Calculated properties

rev-vdW-DF2 run on Sr2TeSeS2 (Pm, #6) finished: mean distance d_avg of the 9 nearest atoms from the Sr site = 3.248 Å